rhombohedral Cd3Sn3WO12 (R3, No. 146), neutral vacancy on the tin sublattice (V_Sn), 38 atoms/cell | DSH (remark: doubtful) | theoretical widest gap near the Fermi level 3.046 eV
orthorhombic Cu2ZnSiSe2Te2 (Fmm2, No. 42), neutral tellurium-on-silicon antisite (Te_Si), 32 atoms/cell | SCAN+rVV10 | theoretical widest gap near the Fermi level 0.256 eV | theoretical gap between filled and empty levels 0.256 eV
orthorhombic Ag2HgSnSe4 (Pmn2_1, No. 31), substitutional antimony on the silver site (Sb_Ag), 1/8 substitution | hybrid DFT (HSE06) | theoretical widest gap near the Fermi level 0.804 eV | theoretical gap between filled and empty levels 0.804 eV
monoclinic TlZnCl3 (Cc, No. 9) | hybrid DFT (HSE06) (remark: doubtful: it relaxed to a cell whose proportions differ from the given one's by over 8%) | theoretical widest gap near the Fermi level 5.336 eV | theoretical gap between filled and empty levels 5.336 eV
tetragonal Ba2CuSi2O7 (P-42_1m, No. 113), substitutional chlorine on the oxygen site (Cl_O) (site 1 of 3), 1/28 substitution | r²SCANh (remark: doubtful) | theoretical widest gap near the Fermi level 1.908 eV
monoclinic MgCd7Se6Te2 (C2, No. 5), neutral cadmium-on-tellurium antisite (Cd_Te), 32 atoms/cell | N12-SX | theoretical widest gap near the Fermi level 1.268 eV | theoretical gap between filled and empty levels 1.268 eV
NaIrS2 (R-3m) | hybrid DFT (HSE06) | theoretical widest gap near the Fermi level 2.152 eV | theoretical gap between filled and empty levels 2.152 eV
BaVS2O8 (R-3), neutral S vacancy, 36-atom cell | hybrid DFT (HSE06) | theoretical widest gap near the Fermi level 3.275 eV | theoretical gap between filled and empty levels 3.275 eV | net spin moment of the cell 3 μB | largest spin moment on one atom 0.793 μB
hexagonal Mg2Mo3O8 (P6_3mc, No. 186), substitutional zinc on the molybdenum site (Zn_Mo), 1/6 substitution | MGGAC (remark: doubtful: a label or description may not fit the structure that was computed) | theoretical widest gap near the Fermi level 0.879 eV | theoretical gap between filled and empty levels 0.879 eV
monoclinic Bi2Sb2SeTe5 (C2/m, No. 12), neutral vacancy on the antimony sublattice (V_Sb), 40 atoms/cell | HSE06+D3(BJ) | theoretical widest gap near the Fermi level 0.457 eV | theoretical gap between filled and empty levels 0.000 eV
TaV3O10 (P-4m2), N substituting for O (next to 1 V), 5% N | CAM-B3LYP | theoretical widest gap near the Fermi level 5.189 eV | theoretical gap between filled and empty levels 5.189 eV | net spin moment of the cell 1 μB | largest spin moment on one atom 0.653 μB
monoclinic InGa5P5As (Cm, No. 8), neutral native arsenic interstitial (As_i), 36 atoms/cell | MVS | theoretical widest gap near the Fermi level 0.822 eV | theoretical gap between filled and empty levels 0.000 eV
Sr2MnS2F2 (P-4m2), neutral Mn-on-Sr antisite, 28-atom cell | DD-RSH-CAM | theoretical widest gap near the Fermi level 3.974 eV | theoretical gap between filled and empty levels 3.974 eV | net spin moment of the cell 5 μB | largest spin moment on one atom 4.562 μB
triclinic Hg2OCl (P-1, No. 2), substitutional sulfur on the oxygen site (S_O), 1/8 substitution | HISS | theoretical widest gap near the Fermi level 3.190 eV | theoretical gap between filled and empty levels 3.190 eV
trigonal MgCdZnSe3 (P3m1, No. 156) | r²SCAN0 | theoretical widest gap near the Fermi level 3.016 eV | theoretical gap between filled and empty levels 3.016 eV
monoclinic Cd4Hg3Se3Te4 (Cm, No. 8), neutral vacancy on the tellurium sublattice (V_Te) (site 1 of 4), 42 atoms/cell | hybrid DFT (HSE06) | theoretical widest gap near the Fermi level 0.624 eV | theoretical gap between filled and empty levels 0.624 eV